Calculated properties

crystal; space group; case; functional; formation energy from the elements [eV per atom]; experiment
RbZnPS₄; I-4; -; r2SCAN+rVV10; -0.84; -
B₆O; R-3m; -; PBE; -0.70; -
RbNa₂AuS₂; C2/c; -; HSE06; -0.98; -
ZrAl₈C₇; R-3m; -; r²SCAN; -0.32; -
K₃FeF₅; C2/c; -; r2SCAN+U; -2.77; -
RbHf₂S₄; P2₁/m; nonmagnetic calculation; r2SCAN+rVV10; -1.83; -
ZrNbC₂; I4₁/amd; -; r²SCAN; -0.82; -
MnF₄; Fdd2; -; r2SCAN+rVV10; -2.49; MnF4 (phase not stated): formation enthalpy -1108 kJ/mol (298 K)